Simulation summary

At the PBEsol level, tantalum pentoxide [C2/m, no. 12] (initialized in the C2/m phase) shows a minimum pair distance r_min around Ta sites of 1.857 angstrom.

According to PBE, Ta2Se5 [P2/m, no. 10] has a minimum pair distance r_min around Ta sites of 2.479 angstrom.

According to PBEsol, M'-type yttrium tantalate has a minimum pair distance r_min around Ta sites of 1.876 angstrom.

According to PBEsol, scandium tantalate [C2/c, no. 15] has a minimum pair distance r_min around Ta sites of 1.881 angstrom.